Computed values

| formula | space group | system | experiment | theory | result |
|---|---|---|---|---|---|
| Al₃AgPr | #107 | +1.5% biaxial strain in the (100) plane, other dimensions held | - | r²SCAN | theoretical energy band gap 0.0 eV |
| GeO₂ | #87 | - | GeO2 (rutile, P42/mnm): optical gap 5.35 eV (direct-allowed transition) | GGA-PBEsol | theoretical minimum direct band gap 2.885 eV |